First-principles data

Formula & Symmetry & Case & Theory & Remark & Result \\
\hline
ordered In0.5Ga0.5P0.5Sb0.5 & #25 & +2% biaxial strain in the (001) plane, other dimensions held & DFT (LDA) & without LO-TO splitting & highest optical phonon frequency at Γ 294 cm^-1 \\
YScTi2O7 & #5 & -2% uniaxial strain along [100] & DFT-PBEsol & doubtful & harmonic mean of the directional hole effective masses 1.536 m₀ \\
Mg2CeLa & Fm-3m & -0.5% biaxial strain in the (001) plane & DFT-PBEsol & - & magnetic moment 0.2 μB per atom \\
AlB3N4 & #12 & -1% biaxial strain in the (001) plane & r2SCAN+rVV10 & doubtful: the cell may not be fully relaxed & V/N 9 A^3/atom \\